cubic yttrium oxyfluoride (F-43m) / r2SCAN / elastic shear modulus 74.0 GPa / Young's modulus 192 GPa / Poisson ratio (ν) 0.29 / volumetric mass density 5.28 g/cm³ / bulk modulus −V(∂P/∂V) 156 GPa / elastic anisotropy (universal index) 0.58 [experimental value: YOF (rhombohedral, R-3m): density = 5.23 g/cm³ (powder, X-ray density, X-ray diffraction)]
trigonal Tc8N (P-3m1) / r2SCAN / density of states at the Fermi level 0.74 per eV per atom
monoclinic MgNiF5 (C2/c) / r²SCAN+U / volumetric mass density 3.67 g/cm³
orthorhombic ZrTi5Ni6 (Cmmm) / r2SCAN / product of resistivity and electron mean free path along the least favourable axis 44.2 ×10⁻¹⁶ Ω m²